Formula & Space group & Theory & Remark & Result \\
\hline
La6CoPtIn2 & No. 2 & r2SCAN & - & calculated band gap 0.00 eV \\
C14H12N6O6Zn & No. 14 & r2SCAN+rVV10 shifted to the HSE06 gap & - & onset of direct absorption at 1 per μm 3.25 eV; calculated onset above band gap 0.02 eV; onset of direct absorption at 10 per μm 3.37 eV; direct absorption at 589 nm 0.00 per μm; efficiency of an ideal solar cell 0.5 μm thick by direct absorption 2.5 % \\
Rh2AgSi & No. 123 & r2SCAN & - & calculated band gap 0.00 eV \\
BaCaRh2In4 & No. 38 & r2SCAN & metallic, and in good metals electrons carry most of the heat & bulk over shear modulus 2.36; longitudinal sound speed 3.51 km/s; transverse sound speed 1.83 km/s; mean sound speed 2.04 km/s; Debye temperature 211 K; minimum lattice thermal conductivity 0.48 W/(m K) \\